First-principles data

When an extra Ti atom in amorphous HfAl2O5 (Fermi level at mid-gap) is calculated with HSE06 on r2SCAN geometries (remark: not checked against measurements; a learned potential made the glass), the minimum-energy charge state q is 4 e.

When a C_F center in α-calcium fluoride is calculated with r2SCAN meta-GGA (remark: this charge state isn't settled), the Bader charge on C for defect charge state q = +5 is 2.64 e, the Bader charge on C for defect charge state q = +3 is 1.18 e, the Bader charge on C for defect charge state q = +2 is 0.53 e, the Bader charge on C for defect charge state q = +1 is -0.10 e, the Bader charge on C for defect charge state q = 0 is -0.72 e and the Bader charge on C for defect charge state q = -1 is -1.30 e.

When the etch step (*O)SiF3 + Cl(g) → *O• + SiClF3(g) (Cl• breaking the last Si-O back bond, from the Si side; once the site has reacted with 2 HF) on α-cristobalite SiO2(101) with 4.9 F atoms per nm² (1.63 nm^2 surface supercell) is calculated with transition-state theory on HSE06-D3(BJ)//r2SCAN+rVV10 with a CCSD(T) cluster correction (remark: this method missed its lab check on barriers; semilocal DFT tends to lower or remove radicals' barriers; without the halogen atom's spin-orbit coupling), the log10 r (r in s⁻¹ per free site) from the gas phase at 1 Torr, 25 °C is -27.6, the log10 r (r in s⁻¹ per free site) from the gas phase at 1 Torr, 250 °C is -14.0 and the log10 r (r in s⁻¹ per free site) from the gas phase at 1 Torr, 600 °C is -6.7.

When a Ga atom (neighbours O at 1.84, 1.94, 1.95 and 2.01 Å; H at 1.64 Å; nearest metal Ga at 3.06 Å; 1.64 Å from the defect) at an O vacancy holding one H (charge +1; as H on metal; the missing O was bonded to 1 In and 2 Ga; nearest metals Ga at 1.9 Å, In at 2.2 Å, Ga at 2.3 Å, Ga at 3.1 Å and Ga at 3.7 Å) in amorphous In-Ga oxide (In:Ga = 1:2) is calculated with HSE06 ΔSCF on r2SCAN geometries (remark: not checked against measurements; a learned potential made the glass; without the cell's charged background, about 0.2 eV higher per unit of positive charge), the Ga 2p binding energy relative to the average for gallium in the defect-free film is 0.44 eV.

We ran LC-ωPBE-D3(BJ)/SMD//B3LYP-D4 on rupture of the Si–O linkage of Si(OSiH3)(OH)2-OH (a molecular model of SiO2) in water on attack by HO2⁻ (whose O–O linkage stays intact) (3 additional explicit water molecules, 1 M etchant, associative mechanism) (remark: this method missed its lab check; the change with temperature is unreliable) and found that its per-bond log10 TST rate (rate in s⁻¹) for 1 M etchant at T = 80 °C is 1.2.

We ran ωB97M-V//r2SCAN+rVV10 on the etch step (*Br)(*SH)2ZnBr → the surface without it + ZnBr2(g) (ZnBr2 leaving; once the site has reacted with 2 HBr) on bare ZnS(110) of the F4̄3m zinc-blende polymorph (1.22 nm^2 surface supercell) (remark: not checked against measurements; no saddle was found) and found that its energy barrier is 1.16 eV.

We ran r2SCAN+rVV10 on the reaction Si2H6(g) → SiH3* + SiH3* (dissociative adsorption; SiH3 goes to the N atom and SiH3 to the Al atom) at two top atoms that face each other across a trough (bare Al and bare N) on bare (10-10) face of AlN (slab area 1.23 nm² per cell) (remark: its k-points omit Γ, so the gap may be too wide) and found that its highest occupied orbital energy E_HOMO of the unreacted slab (vacuum level at zero) is -5.84 eV and its lowest unoccupied orbital energy of the unreacted slab on the vacuum scale is -2.42 eV.

We ran r2SCAN meta-GGA on an In atom (bonded to 5 O at 2.09 to 2.23 Å) in amorphous In-Ga-Zn oxide (In:Ga:Zn = 3:2:1) (defect-free, quenched sample 6) (remark: such values missed their lab check, which had only other elements; a learned potential made the glass) and found that its C_Q(¹¹⁵In) is -187 MHz and its EFG tensor asymmetry is 0.81.

We ran LAK on r2SCAN geometries on a Zn atom (bonded to 4 O; 2.66 Å from the defect) at an O vacancy (charge +2; the missing O was bonded to 3 In and 1 Zn; nearest metals In at 2.5 Å, In at 2.6 Å, Zn at 2.7 Å, In at 2.9 Å and In at 3.4 Å) in amorphous In-Ga-Zn oxide (In:Ga:Zn = 3:1:1) (remark: such values missed their lab check; a learned potential made the glass) and found that its ⁶⁷Zn quadrupolar coupling constant C_Q is -39.1 MHz.

When the transition state of the gas-phase ligand exchange MoI4 + SiH2Cl2 → MoHI3 + SiHCl2I (triplet path) is calculated with ωB97X-V, the magnitude of ν_imag is 103 1/cm, the length of the extra molybdenum-chlorine bond connecting the two reaction partners is 2.78 Å, the Mayer bond order (MBO) of the additional Mo–Cl bond linking the reactants is 0.31, the length of the extra molybdenum-silicon bond connecting the two reaction partners is 2.86 Å, the Mayer bond order (MBO) of the additional Mo–Si bond linking the reactants is 0.29 and the sum of Hirshfeld charges on the atoms of the first reactant is -0.06 e.

When an In atom (bonded to 1 H at 2.11 Å and 3 As at 2.56 to 2.58 Å; bonded to the added H; 8.0 Å into the In0.5Ga0.5As from the interface) at interstitial H (charge +1; 9.0 Å into the In0.5Ga0.5As from the interface) in a stack of Al2O3 on the As-terminated In0.5Ga0.5As(001) surface is calculated with HSE06 ΔSCF (remark: atoms' shifts narrowly missed their lab check; one small model of the interface; the alloy is an ordered stand-in), the In 3d binding energy minus its average over interior sites of the In0.5Ga0.5As without the defect is 0.75 eV.

When Cu in place of Al at the Al3Sc(111) / TaN(0001) (WC-type, N-terminated) coincidence interface (solute coverage 1 atom per 0.87 nm², 1:4 coincidence cell, 0° rotation, TaN strained -1.6% and -1.6%) is calculated with r2SCAN meta-GGA (remark: not checked against measurements; an idealized interface, with no sites tried inside the TaN; the conductor would break within itself first; the fracture surfaces are metastable), the E_seg,FS (substitutional site in bulk Al3Sc, solute on the Al3Sc fracture surface, negative if favourable) is 0.47 eV.

We ran r2SCAN on HSE06 geometries on the Hf_Y–V_O center in cubic yttria (charge 0, spin 1/2, on the Y site with 6 O at a mean 2.28 Å, about C1 symmetry, nucleus: O with 4 Y at 2.22 to 2.29 Å, 4.28 Å from the atom with the most spin) and found that its ¹⁷O nuclear quadrupole coupling e²Qq/h is -0.86 MHz and its N↑ − N↓ in the atom's Voronoi cell is 0.052 electrons.

We ran HSE06 hybrid DFT on the Fe_Ga–V_N center in wurtzite gallium nitride (P63mc) (M_tot = 4 μ_B at q = +2, M_tot = 5 μ_B at q = +1) (remark: such values missed their lab check) and found that its full width at half maximum of the emission band at 0 K for electron capture at charge +2 is 0.39 eV.

When an In atom (bonded to 5 O at 2.00 to 2.39 Å) in amorphous In-Ga-Zn oxide (In:Ga:Zn = 5:1:6) (defect-free, quenched sample 7) is calculated with HSE06 on r2SCAN geometries (remark: such values missed their lab check, which had only other elements; a learned potential made the glass; the sign means little, as η is near 1), the C_Q(¹¹⁵In) is -418 MHz.

When gaseous Mo(O)H (name: hydridooxomolybdenum) is calculated with G0W0@ωB97X-D3(BJ)//ωB97X-D3(BJ) (remark: not checked against measurements), the E_B of occupied level 1 (numbered from the HOMO, degenerate levels grouped) is 8.0 eV, the E_B of occupied level 2 (numbered from the HOMO, degenerate levels grouped) is 9.4 eV, the E_B of occupied level 3 (numbered from the HOMO, degenerate levels grouped) is 9.9 eV, the E_B of occupied level 4 (numbered from the HOMO, degenerate levels grouped) is 11.0 eV, the E_B of occupied level 5 (numbered from the HOMO, degenerate levels grouped) is 11.4 eV and the E_B of occupied level 6 (numbered from the HOMO, degenerate levels grouped) is 13.2 eV.

When the aqueous equilibrium [Hg(C3H4N2)(H2O)5]²⁺ + C3H4N2 ⇌ [Hg(C3H4N2)2(H2O)2]²⁺ + 3 H2O (ligand, in any protonation state: imidazole) is calculated with ωB97M-V/SMD//B3LYP-D4 with no outer waters (remark: this method missed its lab check; the method's mean absolute error on like measurements is 9.3 log units), the log stability constant (log₁₀ K) at 25 °C is 11.1 and the standard Gibbs energy of reaction (Δ_rG°) at 25 °C is -63.2 kJ mol⁻¹.

We ran r2SCAN+rVV10 on the reaction B-O + H2S → B-SH + H-O of one molecule with one B-O bond in B/P co-doped amorphous silica (3 B and 2 P per 14 Si, Si28B6P4O75 supercell) (at one 1.36 Å bond selected for low product energy, attacked B coordinated by 3 O, leaving O by 1 B and 1 Si, B–O–Si angle 149°) (remark: this method missed its lab check on reaction energies; the glass is a bond-switching model; other bonds change too) and found that its reaction energy ΔE referenced to the isolated molecule and the bare glass, negative if favorable is -0.11 eV.

We ran optB88-vdW on rev-vdW-DF2 geometries on an ordered monolayer of the phosphonic acid C11H23O3P (R-PO(OH)2 → RPO3H* + H*, R = undec-10-enyl, H* on a surface anion) on clean rutile TiO2 (110) surface (remark: not checked against measurements; sensitive to the slab's thickness; a small difference, which magnifies errors; at one density or more, protons moved, so the layer isn't quite the equation's product) and found that its grafting energy per additional molecule between grafting densities of 2.61 and 3.49 nm⁻² (negative = favourable) is -2.9 eV.

When an O atom (of a hydroxyl; neighbours Ga at 1.85 Å (which has 4 O), Ga at 2.09 Å (5 O); H at 0.987 Å; 0.99 Å from the defect) at interstitial H (charge +1; as a hydroxyl; nearest metals Ga at 2.3 Å, Ga at 2.4 Å, Ga at 2.6 Å, Zn at 2.6 Å and Zn at 3.0 Å) in a-Ga-Zn-O (cation ratio Ga:Zn = 2:1) (1 eV line broadening, absolute energy scale set by the measured peak of ZnO) is calculated with r2SCAN with half a core hole (remark: such values missed their lab check; a learned potential made the glass), the X-ray absorption onset E_onset at the O K edge (0.25 Mb criterion) is 533.55 eV, the O K-edge absorption centroid position in the 528–548 eV window is 540.52 eV, the location of the 1st of 2 maxima in the O K-edge absorption cross-section is 535.1 eV and the absorption peak position E_peak at the O K edge (peak 2 of 2) is 541.5 eV.

When Si (Fd-3m) with V on 1.56% of the Si sites (7.7×10²⁰ cm⁻³) (periodic array of neutral dopants, at the undoped r2SCAN lattice, no spin-orbit coupling) is calculated with LAK on r2SCAN geometries (remark: not checked against measurements), the doping-induced valence band edge shift (aligned at the host cores) is -0.109 eV, the valence-band-edge spectral weight after doping is 88 %, the V character of the VBM is 12 % and the valence band edge spin splitting (minority minus majority) is 0.070 eV.

We ran r2SCAN meta-GGA on the Ti_Hf–H_i center in hafnon (hafnium silicate) (charge 0, C1 symmetry, local vibrational mode: the highest of 3, mainly a stretch of O-H) and found that its harmonic frequency ω is 3400 1/cm, its ω_harm (defect H → D) is 2474 1/cm and its harmonic vibrational frequency with ¹⁸O substituted for ¹⁶O at an O site 0.98 Å from the defect H atom is 3389 1/cm.

We ran optB88-vdW//rev-vdW-DF2 on CH3CH(CH3)NC(CH3)NC(CH3)CH3 adsorbed on the (100) facet of NiAl with Al as the terminating layer (remark: the same calculation in rev-vdW-DF2 missed its lab check) and found that its E_ads (negative if bound) is -3.70 eV and its formation energy relative to CH4(g), NH3(g) and H2(g) is 4.07 eV.

We ran RPBE on r2SCAN geometries on a Fe_C center in Ti2CN (I41/amd) (chemically ordered alloy) (remark: not checked against measurements) and found that its heat of solution of iron (references: bulk Fe, diamond-phase carbon) is 5.05 eV.